Si2GeC (Cm)
functional: r²SCAN
mean distance from the C site to its 8 nearest neighbours: 2.499 Å